First-principles data

When the (0001) surface of FeCo3Ga2 in P-3m1 (ending in half a plane of Co over Ga, Co and Ga and, on the other side, ending in half a plane of Co over Ga) is calculated with r2SCAN, the avg. surface energy γ_s is 1.85 J m⁻² and the mean tensile surface stress τ (in-plane average) is 2.4 N/m.
When the ordered GaAs0.875P0.125 (100) surface in F-43m, No. 216 (outermost layer half a layer of Ga, subsurface As3P and, on the other side, outermost layer half a layer of Ga, subsurface 4 As) is calculated with r2SCAN, the avg. surface energy γ_s is 1.00 J m⁻² and the mean tensile surface stress τ (in-plane average) is 0.0 N/m.
We ran r2SCAN on the GdSnO (001) surface in P4/nmm, No. 129 (outermost layer Gd, subsurface 2 O and, on the other side, outermost layer Sn, subsurface Sn) and found that its avg. surface energy γ_s is 1.11 J m⁻² and its mean tensile surface stress τ (in-plane average) is 0.0 N/m.
When the ordered NiGe0.25Si0.75 (001) surface in P2_1/m, No. 11 (outermost layer Si, subsurface Ni, Ni, Si and Si and, on the other side, outermost layer Ge, subsurface Ni) is calculated with r2SCAN, the avg. surface energy γ_s is 1.65 J m⁻² and the mean tensile surface stress τ (in-plane average) is 0.8 N/m.
We ran r2SCAN on the Sc2Mo3Si4 (100) surface in Pnma, No. 62 (outermost layer Mo3Si2, subsurface Si and, on the other side, outermost layer Si, subsurface 4 Sc) and found that its avg. surface energy γ_s is 2.35 J m⁻² and its mean tensile surface stress τ (in-plane average) is 2.3 N/m.
We ran r2SCAN on the (011) surface of Ba2RhPdIn6 in Immm (ending in Pd over Ba and, on the other side, ending in Ba over In) and found that its avg. surface energy γ_s is 0.66 J m⁻² and its mean tensile surface stress τ (in-plane average) is 0.8 N/m.
We ran r2SCAN on the In2TeO6 (11-20) surface in P321, No. 150 (outermost layer 2 In, subsurface 2 O and, on the other side, outermost layer In, subsurface 4 O) and found that its avg. surface energy γ_s is 1.32 J m⁻², its E_SS − E_V (filled surface states) is 0.43 eV and its mean tensile surface stress τ (in-plane average) is -0.8 N/m.
When the Ba4InP4 (001) surface in P4_2/nmc, No. 137 (outermost layer In, subsurface 2 Ba and, on the other side, outermost layer 2 Ba, subsurface 2 P) is calculated with r²SCAN+rVV10, the avg. surface energy γ_s is 0.66 J m⁻² and the mean tensile surface stress τ (in-plane average) is 0.6 N/m.
When the CaPtCuSi2 (001) surface in I-4m2, No. 119 (outermost layer Ca, subsurface Si and, on the other side, outermost layer Si, subsurface PtCu) is calculated with r2SCAN, the avg. surface energy γ_s is 1.43 J m⁻² and the mean tensile surface stress τ (in-plane average) is 0.4 N/m.
When the Cu2HgGeTe2Se2 (110) surface in C2, No. 5 (outermost layer Hg, subsurface Te and, on the other side, outermost layer Se, subsurface Cu) is calculated with r²SCAN+rVV10, the avg. surface energy γ_s is 0.57 J m⁻² and the mean tensile surface stress τ (in-plane average) is 0.7 N/m.
When the Mg2ZnS3 (33-1) surface in Cc, No. 9 (outermost layer Mg2ZnS3, subsurface Mg2ZnS3) is calculated with r2SCAN, the avg. surface energy γ_s is 0.63 J m⁻², the E_SS − E_V (filled surface states) is 0.12 eV and the mean tensile surface stress τ (in-plane average) is 0.1 N/m.
When the BaNbRhAs2 (101) surface in I-4m2, No. 119 (outermost layer As, subsurface Rh and, on the other side, outermost layer As, subsurface Nb) is calculated with r2SCAN, the avg. surface energy γ_s is 1.12 J m⁻² and the mean tensile surface stress τ (in-plane average) is 0.5 N/m.
When the Cu2Al2TeSe3 (20-1) surface in C2, No. 5 (outermost layer Cu, subsurface Se and, on the other side, outermost layer Se, subsurface Al) is calculated with r2SCAN, the avg. surface energy γ_s is 0.43 J m⁻² and the mean tensile surface stress τ (in-plane average) is -0.1 N/m.
When the cubic KMnF3 (100) surface (outermost layer KF, subsurface MnF2 and, on the other side, outermost layer MnF2, subsurface KF) is calculated with r²SCAN+U, the avg. surface energy γ_s is 0.48 J m⁻², the E_SS − E_V (filled surface states) is 0.27 eV, the lowest empty surface level below the bottom of the conduction band is 0.44 eV and the mean tensile surface stress τ (in-plane average) is 0.9 N/m.
We ran r2SCAN on the Au5Sn (10-11) surface in R32, No. 155 (outermost layer Sn, subsurface Au and, on the other side, outermost layer Au, subsurface Au and Au) and found that its avg. surface energy γ_s is 0.72 J m⁻² and its mean tensile surface stress τ (in-plane average) is 0.9 N/m.
We ran r2SCAN on the (010) surface of Ba10Cu5O17 in P-1 (ending in O over Ba and Cu and, on the other side, ending in BaO over O and Cu) and found that its avg. surface energy γ_s is 0.75 J m⁻² and its mean tensile surface stress τ (in-plane average) is 0.7 N/m.
We ran r²SCAN+U on the hexagonal elpasolite Cs2NaCrF6 (0001) surface (outermost layer half a layer of Na, subsurface Cs and, on the other side, outermost layer half a layer of Na, subsurface CsF3) and found that its avg. surface energy γ_s is 0.47 J m⁻², its E_SS − E_V (filled surface states) is 0.48 eV and its mean tensile surface stress τ (in-plane average) is 0.0 N/m.
When the Mn3Co (011) surface in Immm, No. 71 (outermost layer Mn, subsurface Co and, on the other side, outermost layer Mn, subsurface Mn and Co) is calculated with r2SCAN, the avg. surface energy γ_s is 2.00 J m⁻² and the mean tensile surface stress τ (in-plane average) is 1.9 N/m.
When the Zr6Ru7Al16 (100) surface in Fm-3m, No. 225 (outermost layer 4 Al, subsurface Zr and, on the other side, outermost layer 4 Al, subsurface Zr4Ru3) is calculated with r2SCAN, the avg. surface energy γ_s is 2.04 J m⁻² and the mean tensile surface stress τ (in-plane average) is 0.7 N/m.
When the AuTe2F (001) surface in Cm, No. 8 (outermost layer Te, subsurface F and, on the other side, outermost layer Te, subsurface Au) is calculated with r²SCAN+rVV10, the avg. surface energy γ_s is 0.72 J m⁻² and the mean tensile surface stress τ (in-plane average) is 0.1 N/m.
When the (101) surface of Y2Pd5Si2 in P4/mmm (ending in half a plane of YPd over Pd) is calculated with r2SCAN, the avg. surface energy γ_s is 1.77 J m⁻² and the mean tensile surface stress τ (in-plane average) is 0.8 N/m.
When the La2Ir3Sb4 (101) surface in Pnma, No. 62 (outermost layer La, subsurface LaSb, half a layer of Ir and Sb and, on the other side, outermost layer half a layer of Ir, subsurface Sb, La, La, Ir, 2 Sb, Sb, 2 Ir, Sb, Sb, 2 Ir, Sb, 2 Sb, Ir, La, La, La, Sb, LaSb, 2 Ir and Sb) is calculated with r2SCAN, the avg. surface energy γ_s is 1.11 J m⁻² and the mean tensile surface stress τ (in-plane average) is 0.3 N/m.
We ran r2SCAN on the Zr6Rh7Al16 (110) surface in Fm-3m, No. 225 (outermost layer 2 Al, subsurface 2 Zr and, on the other side, outermost layer Zr2Rh3Al8, subsurface 2 Al) and found that its avg. surface energy γ_s is 1.89 J m⁻² and its mean tensile surface stress τ (in-plane average) is 2.2 N/m.
When the LaAuAl3 (001) surface in I4mm, No. 107 (outermost layer half a layer of La, subsurface Al and, on the other side, outermost layer half a layer of La, subsurface Au) is calculated with r2SCAN, the avg. surface energy γ_s is 1.63 J m⁻² and the mean tensile surface stress τ (in-plane average) is 0.7 N/m.
When the MgPd4Au3 (001) surface in I4/mmm, No. 139 (outermost layer 2 Pd, subsurface MgAu and, on the other side, outermost layer 2 Au, subsurface 2 Pd) is calculated with r2SCAN, the avg. surface energy γ_s is 1.44 J m⁻² and the mean tensile surface stress τ (in-plane average) is 2.5 N/m.
When the La6Ir2TeSe3 (001) surface in C2/m, No. 12 (outermost layer Te, subsurface La and, on the other side, outermost layer La, subsurface Se) is calculated with r²SCAN+rVV10, the avg. surface energy γ_s is 1.02 J m⁻² and the mean tensile surface stress τ (in-plane average) is 0.4 N/m.
We ran r²SCAN+rVV10 on the Ti3Sn5S12 (001) surface in Pm, No. 6 (outermost layer S, subsurface Sn and S) and found that its avg. surface energy γ_s is 0.26 J m⁻² and its mean tensile surface stress τ (in-plane average) is 0.2 N/m.
We ran r²SCAN+rVV10 on the (001) surface of LaAuBi2 in P4/nmm (ending in La over Bi and, on the other side, ending in 2 Bi over La) and found that its avg. surface energy γ_s is 0.87 J m⁻² and its mean tensile surface stress τ (in-plane average) is 0.1 N/m.
When the (001) surface of Sr2Ir4AlSi3 in P-4m2 (ending in half a plane of Sr over Si and, on the other side, ending in half a plane of Sr over Ir) is calculated with r2SCAN, the avg. surface energy γ_s is 1.28 J m⁻² and the mean tensile surface stress τ (in-plane average) is 1.8 N/m.
We ran r2SCAN on the (110) surface of Mg2NiRh5B2 in P4/mbm (ending in 2 Ni over MgRh2 and, on the other side, ending in MgRh2 over B) and found that its avg. surface energy γ_s is 2.05 J m⁻² and its mean tensile surface stress τ (in-plane average) is 2.0 N/m.
When the Ir3Si (001) surface in I4/mcm, No. 140 (outermost layer 2 Ir, subsurface IrSi and, on the other side, outermost layer IrSi, subsurface 2 Ir) is calculated with r2SCAN, the avg. surface energy γ_s is 2.79 J m⁻² and the mean tensile surface stress τ (in-plane average) is 3.6 N/m.
When the AgInTeSe (10-11) surface in R3m, No. 160 (outermost layer Se, subsurface In and, on the other side, outermost layer Ag, subsurface Te) is calculated with r²SCAN+rVV10, the avg. surface energy γ_s is 0.38 J m⁻² and the mean tensile surface stress τ (in-plane average) is 1.2 N/m.